Simulation summary

| Crystal | System | Method | Density of states within about 0.2 eV of the Fermi level [states/eV per atom] |
|---|---|---|---|
| ZrN | film, in (10-10) orientation,, about 8 Å thick | DFT (PBE) | 0.396 |